Calculated properties

Compound & System & Method & Remark & Molecular E_ads, negative for exothermic adsorption [eV] \\
\hline
β-Si3N4(0001) with 6.0 OH and 6.0 NH per nm², carrying the product of Mo(CO)6 → Mo(CO)5* + CO & H2 adsorbed, 1.50 nm² supercell & r2SCAN+rVV10 & not checked against measurements; the slab has a lower form & -0.09 \\
clean W(110) & trimethylaluminium adsorbed on a full inhibitor layer of aniline (bound by aniline → C6H6N* + ½ H2; 2.0 per nm²), 1.48 nm² supercell & rev-vdW-DF2//r2SCAN+rVV10 & not checked against measurements & -1.18 \\
a-SiO2 (4.1 Si-CH3/nm²) & butanethiol adsorbed, 1.45 nm² supercell & rev-vdW-DF2//r2SCAN+rVV10 & not checked against measurements; one patch of a glass that a learned potential made; the slab may have a lower form & -0.56 \\
bare Ru(0001) & tetrakis(dimethylamido)hafnium adsorbed on a full inhibitor layer of benzaldehyde (bound by benzaldehyde → C7H5O* + ½ H2; 2.5 per nm²), 1.57 nm² cell & rev-vdW-DF2//r2SCAN+rVV10 & not checked against measurements & -0.78 \\
amorphous Al2O3 with 7.2 OH per nm² & (cyclopentadienyl)trimethoxohafnium adsorbed, 1.11 nm² cell & ωB97M-V//r2SCAN+rVV10 & not checked against measurements; one patch of a glass that a learned potential made; the slab has a lower form & -2.10 \\
clean Mo(110) & bis(acetylacetonato)dioxomolybdenum adsorbed on a full inhibitor layer of (dimethylamino)trimethylsilane (bound by SiMe3(NMe2) → SiC5H14N* + ½ H2; 2.0 per nm²), 1.54 nm² supercell & optB88-vdW//r2SCAN+rVV10 & not checked against measurements; the inhibitors move aside, over an unknown barrier & -3.23 \\